Formula & Symmetry & Case & Functional & K0 [GPa] \\
\hline
Sr3Sc4O9 & R3 & - & SevenNet-0+D3(BJ) (machine-learned potential) & 132 \\
Na2MnS2 & Ibam & on the lattice of Na2CoS2 & DFT-r2SCAN & 47 \\
UAgSn & P63/mmc, No. 194 & - & DFT-PBEsol & 102 \\
Hf2Ir2Co2SnAl & P-4m2, No. 115 & - & PET-OMat-S (machine-learned potential) & 179 \\
Sc3Ni2Cd & P4/mmm, No. 123 & - & HSEsol & 97 \\
Mg4SSe2Te & Ama2, No. 40 & - & N12 & 46 \\
In3GaP4 & I-42m, No. 121 & - & BEEF-vdW & 61 \\
Hf5C4N & R-3m, No. 166 & - & SevenNet-0 (machine-learned potential) & 253 \\